We ran HISS on C_O-H complex near the a-SiO2/a-InGaZnO4 interface (at a depth of 2.5 Å in amorphous InGaZnO4 from interface 2) (remark: one site in one model; includes a wider rearrangement of the stack; an unsure charge correction; the passivant doesn't stay bonded at the defect; not checked against measurements) and found that its reaction energy of passivation with H2 as the atomic reservoir, EF at midgap of amorphous InGaZnO4 (negative if exothermic) is -2.12 eV.